First-principles data

formula; symmetry; system; functional; remark; highest optical phonon frequency at Γ [cm^-1]; observed
open-framework Si (Si24); Cmcm, no. 63; +1% biaxial strain in the (010) plane; r2SCAN; without LO-TO splitting; 526; unstrained Si (Fd-3m): highest zone-centre phonon = 523 cm⁻¹ (298 K, Raman scattering)
NaCaLuH6; P-6, no. 174; -; r2SCAN; without LO-TO splitting; 1256; -
Zn2CdHgS3Se; Amm2; +2.25% biaxial strain in the (100) plane; r2SCAN; without LO-TO splitting; 287; -
NaTaO2; P63/mmc, no. 194; -; r2SCAN; without LO-TO splitting; 675; -
HfZrTi2N4; I4/mmm, no. 139; -; PET-OMAD-S (machine-learned potential); without LO-TO splitting; 635; -
InAlAsSb; P2221, no. 17; -; LDA; without LO-TO splitting; 333; -
Ba3Sr3P3ICl2; Cm, no. 8; -3.6% biaxial strain in the (001) plane; r2SCAN; without LO-TO splitting; 265; -
TaPd2; Cmcm, no. 63; +1.6% biaxial strain in the (001) plane, other dimensions held; r2SCAN; without LO-TO splitting; 207; -